First-principles data

r2SCAN gives the (012) surface of NaAlTi7O16 in Pmm2 (remark: perhaps lowered by a distortion) a surface energy of 0.45 J/m2.

r2SCAN+rVV10 predicts that a (0001) slab of OSSc2 in #194 has a work function of 3.58 eV.

r2SCAN gives BBeGaO4 in #148 a density of 4.08 g/cm³, an energy above competing phases of 54 meV/atom and a cohesive energy of 5.93 eV/atom.

HSE06 with spin-orbit coupling where it matters, at 300 K gives GeInSe3 in #148 (carriers: electrons) a density-of-states mass of the electrons in HSE06 of 0.15 mₑ.

r2SCAN gives a (10-10) slab of IrNW2 in #187 a surface energy of 3.06 J/m2.

r2SCAN+rVV10 predicts that BiCsSn in #156 has a net magnetic moment of 0.00 μB/atom.

r2SCAN gives a (100) slab of AlMnSi in #129 a work function of 4.73 eV.

r2SCAN+rVV10 gives alpha-AgS2Sb in #15 a shear modulus of 12 GPa and a Young's modulus of 31 GPa.

r2SCAN gives a (101) slab of CoS2Zn in #115 (remark: may be polar) a surface energy of 0.84 J/m2.

vdW-DF3-opt2 gives GaSiAsSe in C2/m a net magnetic moment of 0.00 μB/atom.

HSE06 with spin-orbit coupling where it matters, averaged at 300 K, over all directions predicts that Rh2O3 in Pbcn (carriers: holes) has a mean hole mass in HSE06 of 2.93 mₑ.

r2SCAN predicts that Cr4CN3 in P-6m2 has a bulk modulus of 321 GPa.

r2SCAN gives CsSbSn in #62 a shear modulus of 5 GPa and a Young's modulus of 12 GPa.

HSE06 predicts that GeK2MgO4 in #29 has a calculated band gap of 5.49 eV.

r2SCAN+rVV10 predicts that chalcopyrite-type CuN2P has a density of 5.35 g/cm³, an energy above competing phases of -14 meV/atom and a cohesive energy of 4.64 eV/atom.

r2SCAN gives a (110) slab of BaI2 in #205 (remark: perhaps lowered by a distortion) a surface energy of 0.19 J/m2.

r2SCAN gives F4O2Rb2W in #2 a formation energy of -2.89 eV/atom.

r2SCANh gives K2CdSiTe4 in I-42m a static dielectric constant of 9.2.

r2SCAN+rVV10 predicts that HfOS in #62 has a density of 8.76 g/cm³, an energy above competing phases of 140 meV/atom and a cohesive energy of 6.92 eV/atom.

r2SCAN+U predicts that Ti3GeO8 in P-4m2 has a bulk modulus of 200 GPa.

AMSET without the carriers' screening of phonons (r2SCAN's bands fitted to HSE06's, with spin-orbit coupling) predicts that ZrI2 in R-3m (temperature: 600, bands: hse06, carriers: electrons, doping: 19) has a mobility of electrons at 600 K by AMSET of 403 cm²/(V s), a mobility of electrons at 600 K by AMSET along the second-best axis of 370 cm²/(V s), a share of polar phonons in the pure crystal's scattering of electrons at 600 K of 17 %, a rate at which polar phonons scatter electrons in the pure crystal at 600 K of 1.2 per ps, a mobility with 10¹⁹ electrons per cm³ at 600 K by AMSET of 103 cm²/(V s) and a conductivity with 10¹⁹ electrons per cm³ at 600 K by AMSET of 165 S/cm.

HSE06 gives Sr2EuMgSi2O8 in P-3 a calculated band gap of 3.26 eV.

a learned potential, on a structure that the potential relaxed and DFT didn't predicts that AuBe2 in #139 has a volume by a learned potential, on a structure that it relaxed and DFT didn't of 11.06 Å³ per atom, a formation energy by a learned potential, on a structure that it relaxed and DFT didn't of -0.066 eV per atom and an energy above rivals by a learned potential, on a structure that it relaxed and DFT didn't of 65 meV per atom.

r2SCAN predicts that the (211) surface of CaCo2Zn2 in I4/mmm has a work function of 3.26 eV.

isotropic Eliashberg theory in r2SCAN predicts that C4Ti2VW in #10 has a superconducting temperature by isotropic Eliashberg theory of 7.5 K.

r2SCAN+rVV10 with the gap of HSE06, with independent particles predicts that B5C2 in C2/c has a highest principal long-wave refractive index of 2.61 and an energy of the single oscillator that stands for its dispersion of 8.0 eV.

HSE06+D3 gives Bi2S4Sn2Te in #164 a net magnetic moment of 0.00 μB/atom.

r2SCAN predicts that WMoN4 in P-6m2 has a density of 9.82 g/cm³, an energy above competing phases of 69 meV/atom and a cohesive energy of 5.84 eV/atom.

r2SCAN predicts that Be2C5Nb4 in #164 has a logarithmic mean energy of the phonons that couple in r2SCAN of 29.5 meV, a London penetration depth without defects in r2SCAN of 54 nm, a coherence length without defects in r2SCAN of 98 nm, a spread of the superconducting gap over the Fermi surface in r2SCAN of 39 %, a product of λ and the phonons' mean square energy in r2SCAN of 1081 meV² and a thermodynamic critical field at 0 K of 48 mT.

r2SCAN gives Al2C in #166 a density of 2.97 g/cm³, an energy above competing phases of 275 meV/atom, a cohesive energy of 4.83 eV/atom and a states at Fermi level of 0.24 per eV per atom.

r2SCAN+U predicts that MgVO2 in P4/mmm has a calculated least direct gap of 2.67 eV.

r2SCAN predicts that body-centered tetragonal OZn has a net magnetic moment of 0.00 μB/atom. In experiments on OZn (P63mc), the saturation moment per atom is 0.0045 μB (298 K, defect-induced, 480 nm sputtered oxygen-tuned film; thicker films diamagnetic, SQUID magnetometry).